Computed values

Compound & Symmetry & Case & Theory & Remark & Result \\
\hline
alpha-Al2O3 & - & Hf-Ge pair (Hf_Al–Ge_Al), charge +1, spin 1/2, about C3 symmetry, nucleus: O with 1 Ge at 1.83 Å and 3 Al at 1.88 to 2.05 Å, 1.83 Å from the atom with the most spin, mean of 3 alike & r²SCAN on HSE06 geometries & this charge is never the stable one; in a test radical the isotropic part was over 25% off the all-electron value & isotropic part of the ¹⁷O hyperfine tensor -66.9 MHz; uniaxial hyperfine constant b of the oxygen-17 nucleus (A∥ = a + 2b) -11.0 MHz \\
Zn4SeS3 & #215 & O at the Se position, ordered alloy & r²SCAN with HSE06 band edges & - & only stable charge state q 0.00 e \\
hydroxylated bixbyite In2O3(111) surface with 3.4 bridging OH groups per nm² & - & surface O atom (bonded to H and 3 In; donating an H bond to F; 0.9 Å below the adsorbate-free surface's top heavy atom) beside reacted HF (split into F (on In) and H (on O)), coverage 0.56 × 10¹⁴ cm⁻² & HSE06 ΔSCF on r²SCAN+rVV10 geometries & its lab check passed, but had no case like this; other products may be lower & BE(O 1s) relative to E_vac of the surface prior to adsorption (single-line experimental calibration) 536.12 eV; E_B(O 1s) − E_B(substrate O 1s) 2.30 eV \\
monoclinic HfO2 & - & W-La pair (W_Hf–La_Hf), charge -2, spin 3/2, about C1 symmetry, nucleus: Hf with 7 O at 2.01 to 2.25 Å, 3.87 Å from the atom with the most spin & HSE06 & hardly checked against measurements for such a metal; the isotropic part lacks core polarization & isotropic hyperfine coupling constant of ¹⁷⁷Hf 5.06 MHz; ¹⁷⁷Hf anisotropic hyperfine parameter b (A∥ = a + 2b) -0.33 MHz \\
3C-SiC & #216 & Cr at the C position, q = +2, spin moment 2 μB, Cr relaxed off-site into an interstitial-vacancy-like configuration, defect density 1e20 cm⁻³, without phonon-carrier scattering & PBEsol (partly with r²SCAN force constants) + T-matrix and Boltzmann transport & the same calculation in r2SCAN missed its lab check on dopants that give free carriers; the defect's scattering is probably a little low; leaves out scattering by the defect's spin or reorientation; from a small supercell, whose images affect the defect strongly; the force constants are rough; sensitive to a small gap between the defect's levels & average phonon-defect relaxation rate 1/τ at 2 THz, force-constant change only 2.4 ns⁻¹; average phonon-defect relaxation rate 1/τ at 3 THz, force-constant change only 40 ns⁻¹; average phonon-defect relaxation rate 1/τ at 4 THz, force-constant change only 250 ns⁻¹; average phonon-defect relaxation rate 1/τ at 6 THz, force-constant change only 250 ns⁻¹; average phonon-defect relaxation rate 1/τ at 8 THz, force-constant change only 220 ns⁻¹; average phonon-defect relaxation rate 1/τ at 12 THz, force-constant change only 220 ns⁻¹ \\
monoclinic ZrO2 & #14 & H-Sc pair (H_i–Sc_Zr), charge +1, spin 1/2, about C1 symmetry, nucleus: Zr with 7 O at 2.02 to 2.29 Å, 2.18 Å from the atom with the most spin & HSE06 & a lower, rearranged state exists; the isotropic part lacks core polarization & anisotropic component (A∥ − A_iso)/2 of the ⁹¹Zr hyperfine tensor 0.54 MHz \\
Mo/Mo via interface, bcc (001) on both sides, with 6.7 F atoms/nm² at the interface & - & stacking from bottom to top, close-packed rows parallel & r²SCAN & this method missed its lab check; an idealized interface; a lower electronic state may exist; it has moments that may be an artifact & smallest work of separation among the possible fracture planes 3.11 J/m^2 \\
HfZrO4 & #7 & vacancy-Y pair (V_O–Y_Hf), polar orthorhombic phase, Hf and Zr in alternate (001) planes, charge 0, spin 1/2, on the O site with 2 Hf and 1 Zr at a mean 2.11 Å, about C1 symmetry, nucleus: O with 2 Hf at 2.08 to 2.34 Å and 2 Zr at 2.17 to 2.22 Å, 2.22 Å from the atom with the most spin & HSE06 & - & isotropic part of the ¹⁷O hyperfine tensor -13.1 MHz; uniaxial hyperfine constant b of the oxygen-17 nucleus (A∥ = a + 2b) -4.43 MHz; site spin magnetisation (Voronoi-cell integration) 0.072 electrons; l = 0 projected spin population in the atom's PAW sphere 0.001 electrons; p-orbital spin population in the atom's PAW sphere 0.017 electrons \\
interfacial Si in the Mo(110)/two-layer graphene coincidence supercell & - & a single solute atom per 1.12 nm², 16:22 in-plane cell ratio, misoriented by 6.2°, graphene strained -0.1%/-2.6% & RPBE+D4 & not checked against measurements; an idealized interface, with no sites tried inside the graphene; its dispersion energy is unsure; its electronic state is unsure & solute segregation energy to the lowest-energy site from a substitutional site in bulk Mo (negative if bound) -0.90 eV \\
wurtzite AlN & - & Mg-Ca pair (Mg_Al–Ca_Al), ground-state structure at each charge state q & r²SCAN & not checked against measurements & lowest principal value of the elastic dipole tensor for q = -1, E_F = E_VBM (positive = expansive) 10.4 eV; elastic dipole tensor, middle principal component, q = -1, E_F at VBM, positive if the defect expands the lattice 28.6 eV; P_1 in the -1 charge state for E_F = E_v (elastic dipole principal values ordered P_1 ≥ P_2 ≥ P_3, positive for dilatation of the crystal) 28.6 eV \\
dissociation of adsorbed MoO2Cl2 into MoO2Cl* and Cl* on Si-terminated MoSi2(112) (tetragonal phase) bearing 6.5 CH3 per nm² & - & 1.24 nm² surface supercell & harmonic transition-state theory on rev-vdW-DF2 & this method missed its lab check on clean surfaces' barriers; the layer has a lower arrangement that the search missed; the surface itself rearranges; the layer rearranges into a higher form than its reference, and a lower one may exist; may include a further rebuilding of the surface; may be too fast, as any rise to the separated fragments isn't counted & log₁₀ of the reaction probability per gas-surface collision at 300 °C, without blocking by the layer 0.0 \\
amorphous In-Ga-Zn-O (In:Ga:Zn = 3:1:1) & - & O atom (bonded to 2 In and 1 Zn; 1.93 Å from the defect) at interstitial H (charge +1; as a hydroxyl; nearest metals Ga at 2.4 Å, Zn at 2.4 Å, Zn at 2.7 Å, In at 3.0 Å and In at 3.2 Å) & LAK on r²SCAN geometries & such values missed their lab check; a learned potential made the glass & ¹⁷O QCC (C_Q) 4.04 MHz \\
La2O3(0001) (hexagonal, hydroxylated, 10.0 OH/nm²) & - & surface O atom (bonded to H and 3 La, and to Mo of the adsorbate; donating an H bond to Cl; 0.1 Å below the adsorbate-free surface's top heavy atom) beside intact adsorbed MoO2Cl2, coverage 0.83 × 10¹⁴ cm⁻² & PBEsol ΔSCF on r²SCAN+rVV10 geometries & its lab check passed, but had no case like this; one of several forms of this termination; the surface is metastable, as it has a lower form; partly dissociated, with a bond stretched by over 18%; a bond of the surface opens; a little less sure, as it converged slowly & BE(O 1s) relative to E_vac of the surface prior to adsorption (single-line experimental calibration) 534.54 eV \\
reaction ScCp3(g) + 3/2 [AlI3]2(g) + 6 H2(g) → Al3Sc(s) + 3 CpH(g) + 9 HI(g) & - & - & r²SCAN+rVV10//rev-vdW-DF2 & this method missed its lab check, putting depositions too far uphill & electronic contribution to the reaction energy 11.89 eV; Gibbs free energy of reaction at 200 °C and 1 bar partial pressure of each gas 8.90 eV; Gibbs free energy of reaction at 300 °C and 1 bar partial pressure of each gas 8.31 eV; Gibbs free energy of reaction at 400 °C and 1 bar partial pressure of each gas 7.75 eV \\
Re_6 cluster on the clean distorted cubic TaN(100) surface & - & unreacted on the surface & PBEsol & the same calculation in r2SCAN+rVV10 missed its lab check; rests on an intact structure that is metastable against reacting with the surface; a soft, vacancy-free slab, unlike the real crystal; the flat form isn't level & E_upright/heaped − E_flat -0.50 eV \\
gaseous B(CF3)Cl2 & - & name: dichloro(trifluoromethyl)borane & binary-encounter-Bethe (BEB) theory on G0W0 levels//ωB97X-D3(BJ) & not checked against measurements & electron-impact TICS at 200 eV 10.5 Å²; electron-impact TICS at 500 eV 6.56 Å²; electron-impact TICS at 1000 eV 4.08 Å² \\